| compound | system | method | d(C_ads–Mo_surf), shortest [Å] | d(H_ads–Mo_surf), shortest [Å] | d(O_ads–Mo_surf), shortest [Å] | length of the C–H bond in the adsorbed state [Å] | length of the C–O bond in the adsorbed state [Å] | length of the O–H bond in the adsorbed state [Å] |
|---|---|---|---|---|---|---|---|---|
| CHOH adsorbed on (CH3)3CN-precovered Mo(110) with 1.7 (CH3)3CN per nm² | slab area 1.75 × 10⁻¹⁴ cm² per cell | rev-vdW-DF2 | 2.11 | 2.06 | 2.31 | 1.15 | 1.46 | 0.98 |